| Compound | Case | Method | Remark | ⟨ε∞⟩ |
|---|---|---|---|---|
| P21/c monoclinic phase of ZrO2 with Mg dopants on 6.25% of cation sites and Nb co-dopants on 12.5% | σ = 0, single SQS configuration, Zr26Nb4Mg2O64 | r²SCAN | not checked against measurements | 4.94 |
| tetragonal (P42/nmc) HfO2 with Si on 6.25% of the cation sites and Sn on 6.25% of the cation sites | stress-free, one quasi-random Hf28Si2Sn2O64 cell | r²SCAN | not checked against measurements; the tetragonal cell is distorted, and is tetragonal only on average | 4.54 |
| P42/nmc Hf0.5Zr0.5O2 containing 12.5 cation% Gd, 6.25 cation% Si and compensating vacancies on 3.12% of O sites | σ = 0, single SQS configuration, Hf13Zr13Gd4Si2O62 | LDA | not checked against measurements; the tetragonal cell is distorted, and is tetragonal only on average | 5.12 |
| t-phase Hf0.25Zr0.75O2 (P42/nmc) with 6.25% Ca (cation-site basis) and 3.12% compensating O vacancies (O-site basis) | σ = 0, single SQS configuration, Zr23Hf7Ca2O62 | r²SCAN+rVV10 | not checked against measurements; the tetragonal cell is distorted, and is tetragonal only on average | 4.87 |
| polar orthorhombic Hf0.5Zr0.5O2 (Pca2₁) with C on 3.12% of anion sites, charge-compensated by vacancies on 3.12% of O sites | σ = 0, single SQS configuration, Hf16Zr16C2O60 | GGA-PBEsol | not checked against measurements | 5.62 |
| Tb-doped m-Hf0.5Zr0.5O2 (P21/c), 6.25 cat% Tb, with 1.56% compensating O vacancies | σ = 0, single SQS configuration, Hf15Zr15Tb2O63 | r²SCAN | not checked against measurements | 4.62 |
| Y-doped tetragonal HfO2 (P42/nmc, 12.5% cation substitution, 3.12% of O sites vacant for charge compensation) with dopants sequentially filling adjacent cation planes perpendicular to the b axis of the polar phase | variable-cell relaxation to zero stress, Hf28Y4O62 supercell | HSE | not checked against measurements; the tetragonal cell is distorted, and is tetragonal only on average | 4.32 |
| polar orthorhombic (Pca21) Hf0.5Zr0.5O2 with Al on 12.5% of the cation sites and Mo on 6.25% of the cation sites | stress-free, one quasi-random Hf13Zr13Al4Mo2O64 cell | r²SCAN | not checked against measurements | 4.85 |
| polar orthorhombic (Pca21) ZrO2 with Y on 6.25% of the cation sites and H on 3.12% of the anion sites | σ = 0, single SQS configuration, Zr30Y2O62H2 | r²SCAN | not checked against measurements | 4.98 |
| Pca2_1 Hf0.5Zr0.5O2:(Ga,Sc) with 3.12% Ga and 3.12% Sc on the cation sublattice and 1.56% charge-compensating V_O on the O sublattice | σ = 0, single SQS configuration, Hf15Zr15GaScO63 | GGA-PBEsol | not checked against measurements | 5.28 |
| Hf0.25Zr0.75O2:Sc (Pca2₁, 12.5% cation-site substitution, 3.12% of O sites vacant for charge balance) | σ = 0, single SQS configuration, Zr21Hf7Sc4O62 | r²SCAN+rVV10 | not checked against measurements | 4.87 |
| polar orthorhombic (Pca21) HfO2 with La on 3.12% of the cation sites and H on 1.56% of the anion sites | σ = 0, single SQS configuration, Hf31LaO63H | r²SCAN | not checked against measurements | 4.71 |
| strontium-doped tetragonal ZrO2 (P42/nmc), 3.12% of cation sites, with O vacancies on 1.56% (compensating) plus 1.56% (uncompensated) of O sites | σ = 0, single SQS configuration, Zr31SrO62 | r²SCAN+rVV10 | not checked against measurements | 5.22 |
| t-phase ZrO2 (space group P42/nmc) with 6.25 cation% Sr and 12.5 cation% Ta | σ = 0, single SQS configuration, Zr26Ta4Sr2O64 | r²SCAN+rVV10 | not checked against measurements; the tetragonal cell is distorted, and is tetragonal only on average; the atoms moved further after the cell was relaxed, which leaves some stress | 4.98 |
| t-phase HfO2 (space group P42/nmc) with 3.12 cation% Ba and 3.12 cation% W | σ = 0, single SQS configuration, Hf30BaWO64 | GGA-PBEsol | not checked against measurements; the tetragonal cell is distorted, and is tetragonal only on average | 5.20 |
| polar orthorhombic (Pca21) ZrO2 with La on 3.12% of the cation sites and H on 1.56% of the anion sites | σ = 0, single SQS configuration, Zr31LaO63H | HSE | not checked against measurements | 4.68 |